Calculated properties

compound	case	theory	remark	minimum adsorbate–surface H–Al distance [Å]	minimum adsorbate–surface H–Ti distance [Å]
atomic H adsorbed on Al-terminated Al3Ti(110) precovered with 6.4 I per nm²	1.4 nm² cell	rev-vdW-DF2	the layer has a lower arrangement that the search missed	1.84	1.85